compound, symmetry, system, functional, remark, surface energy [J/m2]
NbW(010) surface, "Cmmm, no. 65", 9.1 Å film, BLYP, doubtful: it includes the strain energy of another functional's geometry, 2.12